| Formula | Case | Method | Remark | log10 of the ZPE-corrected forward rate constant in s⁻¹ at 125 °C | log10 of the ZPE-corrected forward rate constant in s⁻¹ at 400 °C | log10 of the ZPE-corrected reverse rate constant in s⁻¹ at 125 °C | log10 of the ZPE-corrected reverse rate constant in s⁻¹ at 400 °C |
|---|---|---|---|---|---|---|---|
| O vacancy adjacent to the Si(001)/SiO2 interface in model 2 | 1.4 Å into the Si from interface 1, total charge +1, reaction: Si-H-Si → Si-Si + H on a nearby anion | HISS + transition-state theory with a kT/h prefactor | one path at one site in one model; not checked against measurements | -10.3 | -0.6 | -1.2 | 4.8 |